Computed values

Q: What does r2SCAN give for monoclinic La2SnSi (No. 11)?
A: The electrons per atom (filled shells, Sn 5p) is 2.7, the band centre from the Fermi level (filled shells, Sn 5p) is -2.36 eV, the electrons per atom (filled shells, Si 3p) is 2.8 and the band centre from the Fermi level (filled shells, Si 3p) is -2.35 eV.

Q: What does r2SCAN+U give for Ca2EuI6 (C2/m)?
A: The mean spins with what they induce (Eu) is 6.96 μB.

Task: estimate the r2SCAN+rVV10 result for monoclinic Tl2CrS3 (No. 15).
Answer: formation energy -0.6 eV per atom

Q: What does r2SCAN shifted to the HSE06 gap give for monoclinic Na2PuSe2S (No. 12)?
A: The refractive index at 589 nm (at 11° from c) is 2.56, the refractive index at 589 nm (at 31° from a) is 2.71 and the refractive index at 589 nm (along b) is 2.73.

Task: estimate the r2SCAN+U result for orthorhombic CsTlNiF6 (No. 74).
Answer: largest spin moment within a sphere 1.73 μB, mean spin splitting in the top 1 eV of filled states 0.017 eV, mean spin splitting in the bottom 1 eV of empty states 0.027 eV and best other order less best altermagnet 0.8 meV per magnetic atom

Q: What does r2SCAN give for Mn4FeCo10Ge5 (R-3m)?
A: The magnetic moment is 1.3 μB per atom.

Q: What does HSE06 give for monoclinic RbO3 (No. 14)?
A: The calculated least direct gap is 3.32 eV.

Task: estimate the r2SCAN result for GaAl3O6 (R-3).
Answer: hole mass (in the ab plane) 3.2 m_e and hole mass (along c) 3.2 m_e